{"compound": "AgSbS16F6", "space_group": "C2/c", "system": "at 2 GPa", "method": "HSE06+D3(BJ)", "computed band gap [eV]": 3.45}
{"compound": "HgPb5S6", "space_group": "C2/m, monoclinic", "system": "(001) in-plane biaxial strain of -0.8%", "method": "GGA-PBEsol", "computed band gap [eV]": 0.35}
{"compound": "Ir2RhAl4", "space_group": "R-3m", "method": "HSE06 hybrid DFT", "computed band gap [eV]": 0.00}
{"compound": "Mg2S4Sn", "space_group": "I-42m, tetragonal", "method": "r2SCAN meta-GGA", "computed band gap [eV]": 2.99, "experiment": "Mg2S4Sn (orthorhombic, Pnma): band gap = 2.05 eV (approximate)"}